| Formula | Space group | System | Method | Remark | Result |
|---|---|---|---|---|---|
| trimethyl(pyrrolidino)silane adsorbed on amorphous SiO2 with 2.1 OSiMe3 and 2.1 OH per nm² | - | molecular adsorption, coverage 0.69 nm⁻² | HSE06-D3//r²SCAN+rVV10 | not checked against measurements; one small patch, and a learned potential made the glass; the surface is metastable, as it has a lower form | ΔE_ads (negative means binding) -0.77 eV |
| Si(111), with one H on each top Si atom | - | ordered monolayer of the alkyne C8H6 (Si-H* + R-C≡CH → Si-CH=CHR*, R = phenyl) | BEEF-vdW on rev-vdW-DF2 geometries | this kind of calculation missed its lab check | coverage Γ of lowest E per molecule (tested at 3.13, 3.91 and 5.21) 3.91 molecules/nm² |
| Σ31 (7-32)[11-2] symmetric tilt grain boundary in fcc Ir | - | - | RPBE | the same calculation in r2SCAN missed its lab check | interfacial energy of the grain boundary 1.555 J/m^2 |
| the gas-phase reaction WHF3 → WF2 + HF | - | - | transition-state theory on PBE0-D3(BJ) | not checked against measurements | log10[k∞(200 °C)/s⁻¹] -17.2; log10[k∞(300 °C)/s⁻¹] -11.9; log10[k∞(400 °C)/s⁻¹] -8.1 |
| bare W(110) slab | - | reaction PhCOOH → C7H5O2* + H* (by C-H scission; PhCOOH = benzoic acid), 1.13 nm² of surface per supercell | optB88-vdW//r²SCAN+rVV10 | not checked against measurements | reaction energy to the adsorbed products, relative to the separated reactants -3.46 eV |
| amorphous 2:1:1 indium-gallium-zinc oxide | - | O atom (bonded to 3 In and 1 Ga; 3.00 Å from the defect) at an O vacancy holding two H (charge 0; as two H on metals; the missing O was bonded to 1 In, 1 Ga and 2 Zn; nearest metals In at 1.9 Å, Ga at 2.0 Å, Zn at 2.1 Å, Zn at 2.2 Å and Zn at 3.6 Å) | HSE06 on r²SCAN geometries | such values missed their lab check; a learned potential made the glass; the sign means little, as η is near 1 | C_Q (e²qQ/h) of ¹⁷O -2.85 MHz |
| Y5Ir2 | C2/c, #15 | structure optimized with r2SCAN, axes chosen so that a > c > b | DFT-PBEsol | - | constant-mean-free-path ρλ (harmonic mean over the three principal axes) 27.5 ×10⁻¹⁶ Ω m² |
| gas-phase reaction AlH2(CH3CH(CH3)O) → AlH3 + CH3C(CH3)O | - | - | r²SCAN-D4//PBE0-D3(BJ) | the same calculation in ωB97M-V missed its lab check | ΔH_rxn at 298 K 188.0 kJ mol⁻¹ |